Calculated properties

Calculations on Ag2InGaTe3Se in P1 with r2SCAN yield a shear modulus of 16 GPa and a modulus of elasticity in tension of 42 GPa.